Simulation summary

compound  symmetry  theory  result
TlAsTe₂  R3m  r2SCAN+rVV10  per-atom electron population of the occupied As(4p) states 2.9; band center ε_4p − E_VBM of occupied As states -4.08 eV; per-atom electron population of the occupied Te(5s) states 1.8; band center ε_5s − E_VBM of occupied Te states -10.96 eV; per-atom electron population of the occupied Te(5p) states 4.2; band center ε_5p − E_VBM of occupied Te states -2.47 eV
Zr₄Co₇Ga₆  Im-3m  r²SCAN  E_f -0.4 eV atom⁻¹
Mg₃Bi  P6₃/mmc  r²SCAN  ⟨V_Bader⟩(Mg) 14.3 Å^3; ⟨V_Bader⟩(Bi) 53.5 Å^3
Cs2MnAlS4  Fddd  r2SCAN+rVV10  mean atomic volume 30 Å³ per atom
NiHfSnS₃  Cmcm  HSE06  calculated bandgap energy 0.5 eV
Sc₃SbO₇  Cmcm  r2SCAN shifted to the HSE06 gap  index of refraction along a at a wavelength of 589 nm 2.04; b-axis refractive index at 589 nm 2.05; index of refraction along c at a wavelength of 589 nm 2.03
Ag₄GeO₅  I4  r²SCAN  per-atom electron population of the occupied Ag(4d) states 9.7; band center ε_4d − E_VBM of occupied Ag states -2.67 eV; per-atom electron population of the occupied Ge(4s) states 0.6; band center ε_4s − E_VBM of occupied Ge states -7.86 eV; per-atom electron population of the occupied Ge(4p) states 0.9; band center ε_4p − E_VBM of occupied Ge states -4.94 eV
Ba3PbCl4F4  P4mm  HSE06  calculated bandgap energy 5.5 eV
SrZn₂Ga₅  Immm  r²SCAN  interband imaginary permittivity ε″ at 3 eV 14; interband imaginary permittivity ε″ at 5 eV 3.9
Sr6CoRu2O12  C2/m  r2SCAN+U  C46 0.1 GPa
Ca₈Pt₂Zn  Cm  r²SCAN  Fermi-level density of states 0.71 per eV per atom
TiIrAl  P-62m  r²SCAN  lightness in the CIE L*a*b* color space 80; CIE a* -3; colour coordinate b* 2; metric chroma C*ab 4
ScNb₆Sn₆  P6/mmm  r²SCAN  mean atoms-in-molecules (AIM) charge on Sc 1.50 e; mean atoms-in-molecules (AIM) charge on Nb 0.51 e; mean atoms-in-molecules (AIM) charge on Sn -0.76 e
CsV₃O(PO₄)(P₂O₇)₂  Cm  r2SCAN+U  me* (DOS) 3.1 m0; effective density of states at the conduction band edge at 300 K 1.4e+20 cm^-3; CB1–CB2 separation within the CBM spin channel 0.02 eV; ΔE from CBM to opposite-spin CBM 0.88 eV; mh 5.2 m0; mh* (DOS) 4.2 m0
Na₂YIO₆  P2₁/c  r²SCAN  energy above the ground-state hull 0.0 meV per atom; cohesive energy per atom 4.30 eV atom⁻¹; mass density 4.72 g cm⁻³; ΔEf with SOC -1.832 eV atom⁻¹
Ba₂AlCr₂F₁₁  P3₂  r2SCAN+U  conduction-band effective mass parallel to the ab plane 36 m0; effective electron mass in the c direction 18 m0
Ti3VN  Pm-3m  r²SCAN  E_f -0.8 eV atom⁻¹
Mg3Zn5Ga6  Pmmn  r²SCAN  E_f -0.1 eV atom⁻¹
K₃P₁₁  Pbcn  r2SCAN+rVV10  mean atoms-in-molecules (AIM) charge on K 0.81 e; mean atoms-in-molecules (AIM) charge on P -0.22 e
La₂CoAu  R-3m  r²SCAN  interband imaginary permittivity ε″ at 0.5 eV 58; interband imaginary permittivity ε″ at 0.75 eV 32; interband imaginary permittivity ε″ at 1 eV 28; interband imaginary permittivity ε″ at 1.25 eV 40; interband imaginary permittivity ε″ at 1.5 eV 36; interband imaginary permittivity ε″ at 2 eV 24
La₆Pt₁₃In₄  Im-3m  r²SCAN  E_f -1.0 eV atom⁻¹
HoCuW₂O₈  P2/c  r²SCAN  ⟨V_Bader⟩(Ho) 12.9 Å^3; ⟨V_Bader⟩(Cu) 11.1 Å^3; ⟨V_Bader⟩(W) 9.1 Å^3; ⟨V_Bader⟩(O) 12.8 Å^3
LiBaB₃S₆  Cc  r²SCAN  slope of Eg versus pressure -39.5 meV/GPa; calculated hydrostatic deformation potential of the gap (dE_g/dlnV) 0.79 eV; calculated direct band gap deformation potential ∂Eg,dir/∂ln V 0.66 eV; modulus of hydrostatic compression 19.9 GPa
Mn₃FeSe₆  R3  r²SCAN  Fermi-level density of states 0.34 per eV per atom